DFT results

Crystal  Space group  Method  Lattice thermal conductivity κ_a at 300 K from r2SCAN BTE calculations [W/m·K]  r2SCAN lattice thermal conductivity κ_L in the b direction at 300 K from the phonon Boltzmann equation [W/m·K]  Lattice thermal conductivity along the c axis at 300 K (BTE, r2SCAN) [W/m·K]  Phonon MFP at 50% of cumulative κ_L at 300 K from the Boltzmann transport equation with r2SCAN [nm]  Tr(κ_L)/3 of the isotopically pure material at 300 K (BTE, r2SCAN functional) [W/m·K]  Four-phonon scattering fraction for heat-carrying modes at 300 K from the Boltzmann transport equation with r2SCAN [%]
rhombohedral ZnPtO3  R-3, No. 148  r²SCAN+rVV10  15.50  15.50  8.38  62.5  13.31  11.9